Calculated properties

Task: estimate the r²SCAN+rVV10 shifted to the HSE06 gap result for W3MoSe4S4 (P-6m2).
Answer: theoretical blueshift of the absorption onset from the bandgap 0.98 eV, E_onset (direct absorption, α = 10/μm) 2.20 eV, direct optical absorption coefficient α at λ = 589 nm 6.6 per μm and ideal PCE at 0.5 μm absorber thickness (direct transitions only) 10.4 %

Q: What does r²SCAN+rVV10 shifted to the HSE06 gap give for Zn3AsBr3 (Pm, No. 6)?
A: The theoretical blueshift of the absorption onset from the bandgap is 0.64 eV, the E_onset (direct absorption, α = 10/μm) is 3.78 eV, the direct optical absorption coefficient α at λ = 589 nm is 0.00 per μm and the ideal PCE at 0.5 μm absorber thickness (direct transitions only) is 11.6 %.

Task: estimate the r²SCAN+rVV10 shifted to the HSE06 gap result for Rb2Li4BiSb (Pmm2, No. 25).
Answer: theoretical blueshift of the absorption onset from the bandgap 0.58 eV, E_onset (direct absorption, α = 10/μm) 2.36 eV, direct optical absorption coefficient α at λ = 589 nm 4.6 per μm and ideal PCE at 0.5 μm absorber thickness (direct transitions only) 22.2 %

Task: estimate the r²SCAN shifted to the HSE06 gap + SOC result for Li4US5 (I4/m, No. 87).
Answer: theoretical blueshift of the absorption onset from the bandgap 0.02 eV, E_onset (direct absorption, α = 10/μm) 1.91 eV, direct optical absorption coefficient α at λ = 589 nm 21 per μm and ideal PCE at 0.5 μm absorber thickness (direct transitions only) 25.4 %